First-principles data

ZrRhAs [F-43m], wavelength: 10600 | at 10600 nm, r²SCAN carried to HSE06's gap by Miller's rule | largest phase-matched effective d at 10600 nm: 0.00 pm/V | phase-matched d²/n³ at 10600 nm: 0.00 pm²/V² | powder's d at 10600 nm: 66.02 pm/V | largest d for like polarisations at 10600 nm: 90.20 pm/V